- amorphous InGaZnO4 quenched at 270 K/ps, Zn atom (bonded to 4 O at 2.00 to 2.10 Å), quenched, defect-free, sample ID 5: HSE06 on r2SCAN geometries (remark: such values missed their lab check; a learned potential made the glass) ⁶⁷Zn C_Q 15.7 MHz